Relaxed structures from a DFT study of the reaction RhCl(CO)2* → Rh(CO)2* + Cl* on Si-terminated MnP-type RhSi(011) (axes b < a < c) precovered with 7.6 Cl per nm²

They can include metastable forms and reference structures, such as a clean host or a free molecule. Learned potentials proposed many of the starting structures, and made any amorphous part.

A slab (Cl12Rh48Si48), relaxed in rev-vdW-DF2 with the first 48 atoms held:
108
Lattice="13.2151 0 0 -5.5688 11.9845 0 0 0 22.5" pbc="T T F"
Si 12.645 1.027 6
Si 5.431 1.414 6
Si 7.949 4.023 6
Si 0.735 4.41 6
Si 3.253 7.019 6
Si 9.255 7.406 6
Si -1.443 10.016 6
Si 4.559 10.403 6
Rh 10.353 0.718 6.726
Rh 1.421 2.201 6.726
Rh 5.657 3.714 6.726
Rh 9.94 5.197 6.726
Rh 0.961 6.71 6.726
Rh 5.244 8.194 6.726
Rh -3.735 9.707 6.726
Rh 0.548 11.19 6.726
Rh 3.475 0.243 6.992
Rh 7.711 1.756 6.992
Rh -1.221 3.239 6.992
Rh 3.015 4.752 6.992
Rh 7.298 6.235 6.992
Rh -1.681 7.748 6.992
Rh 2.602 9.231 6.992
Rh 6.838 10.744 6.992
Si 3.701 2.543 7.718
Si 9.702 2.93 7.718
Si -0.995 5.539 7.718
Si 5.006 5.926 7.718
Si 7.524 8.535 7.718
Si 0.31 8.922 7.718
Si 2.828 11.531 7.718
Si -4.386 11.918 7.718
Si 0.161 2.173 8.795
Si 6.162 2.559 8.795
Si 8.68 5.169 8.795
Si 1.466 5.556 8.795
Si 3.984 8.165 8.795
Si -3.23 8.552 8.795
Si -0.712 11.161 8.795
Si 5.289 11.548 8.795
Rh 6.848 0.35 9.521
Rh 11.084 1.863 9.521
Rh 2.152 3.346 9.521
Rh 6.388 4.859 9.521
Rh -2.544 6.343 9.521
Rh 1.692 7.856 9.521
Rh 5.975 9.339 9.521
Rh -3.004 10.852 9.521
Rh 8.055 7.392 9.712
Rh -0.94 8.94 9.748
Rh 4.236 1.408 9.791
Rh 8.434 2.919 9.766
Rh -0.444 4.409 9.752
Rh 3.747 5.929 9.782
Rh 3.361 10.394 9.786
Rh 7.567 11.908 9.761
Si 9.118 0.734 10.507
Si 1.952 1.059 10.519
Si 4.417 3.726 10.523
Si 10.479 4.066 10.478
Si -0.282 6.717 10.479
Si 5.775 7.072 10.468
Si 8.231 9.701 10.497
Si 1.081 10.056 10.51
Si 5.67 0.4 11.605
Si 2.235 6.779 11.596
Si 4.764 9.39 11.593
Si -2.451 9.748 11.639
Si 11.688 0.865 11.652
Si 0.956 3.388 11.666
Si 6.964 3.825 11.654
Si 9.421 6.435 11.658
Rh -1.363 3.179 12.249
Rh 7.115 6.149 12.168
Rh -1.71 7.534 12.196
Rh 3.366 0.074 12.296
Rh 7.667 1.591 12.303
Rh 2.97 4.577 12.314
Rh 2.464 9.07 12.297
Rh 6.755 10.583 12.268
Rh 9.219 4.142 12.43
Rh 0.74 1.134 12.475
Rh 5.019 2.578 12.475
Rh 0.333 5.63 12.507
Rh 4.514 7.154 12.48
Rh 8.803 8.623 12.453
Rh -0.166 10.129 12.487
Rh 4.137 11.585 12.461
Si -2.001 5.33 13.068
Si 9.935 1.966 13.262
Si 2.77 2.235 13.334
Si 5.231 4.974 13.308
Si 6.59 8.194 13.316
Si -4.241 10.897 13.301
Si 1.921 11.23 13.337
Si 0.38 7.951 13.357
Cl 6.438 1.992 14.389
Cl 1.72 4.978 14.411
Cl 3.325 8.086 14.392
Cl 5.52 10.925 14.364
Cl -1.35 11.089 14.389
Cl 10.07 2.07 15.326
Cl 2.754 2.136 15.399
Cl 5.318 4.941 15.37
Cl 0.195 7.932 15.418
Cl 6.817 8.078 15.367
Cl -4.409 10.972 15.362
Cl 1.983 11.143 15.4
